First-principles data

CsTiSe2 (C2/c) (-1% biaxial strain in the (100) plane) was studied in HSE06 hybrid DFT, where its magnetic moment equals 0.25 μB per atom.
BaCuO2 (P4/nmm) was studied in BEEF-vdW, where its magnetic moment equals 0.10 μB per atom.
Within WC, Fe6PbSi (R-3m) is found to have a magnetic moment of 1.39 μB per atom.
Within SCAN, CrMo2O8 (P-3m1) is found to have a magnetic moment of 0.18 μB per atom.
Within DFT-LDA, CrCo2Ge (Fm-3m) is found to have a magnetic moment of 0.97 μB per atom.
Within rev-vdW-DF2, TiV3SSe7 (Pm) is found to have a magnetic moment of 0.24 μB per atom.
Within r2SCAN meta-GGA, K2CuC2O6 (Fdd2) (at 9 GPa) is found to have a magnetic moment of 0.09 μB per atom.
Ca2Co2CuO5 (Amm2) (-1% biaxial strain in the (001) plane) was studied in r2SCAN meta-GGA, where its magnetic moment equals 0.48 μB per atom.
HgMn3Se3Te (P3m1) (spins alternating (11-20) planes) was studied in HSE06 hybrid DFT, where its magnetic moment equals 0.00 μB per atom.
L12 CrPd3 (Pm-3m) (+1.6% biaxial strain in the (001) plane, other dimensions held) was studied in r2SCAN meta-GGA, where its magnetic moment equals 0.00 μB per atom.
Within r2SCAN meta-GGA, Ca2FeCuO4 (C2/m) (at 4.5 GPa) is found to have a magnetic moment of 0.00 μB per atom.
Within DFT-LDA, CoPt2Pd5 (I4/mmm) (spins ferromagnetic) is found to have a magnetic moment of 0.49 μB per atom.